{"formula": "monoclinic ordered Zn0.5Hg0.5Se", "sg": "Cm, No. 8", "xc": "r2SCAN", "mean nearest-neighbour (NN) distance of zinc for a coordination number of 4 [angstrom]": 2.481, "mean nearest-neighbour (NN) distance of mercury for a coordination number of 4 [angstrom]": 2.656}